DFT (PBEsol) run on triclinic KRbSe2O8F2 (space group P1, #1) finished: formation energy referenced to the P-1 phases of RbSeO4F and KSeO4F = 0.869 meV per atom